crystal  symmetry  case  method  remark  result
monoclinic ordered Hf0.5Zr0.5O2  Pc, monoclinic  Mg–H defect pair (Mg_Hf–H_i), long-range-ordered alloy  HSE06  the host may rearrange around Mg_Hf–H_i(+1); the host may rearrange around Mg_Hf(0)  pair binding energy (energy released on pairing) for (Mg_Hf–H_i)¹⁺ formed from Mg_Hf⁰ + H_i¹⁺ 0.84 eV
cubic yttrium sesquioxide  Ia-3, cubic  Si–O defect pair (Si_Y–O_i)  r²SCAN  the host may rearrange around Si_Y–O_i(0)  metastable transition level ε(1+/0) measured from the VBM 1.25 eV; metastable acceptor ionization energy (0/1-) 0.72 eV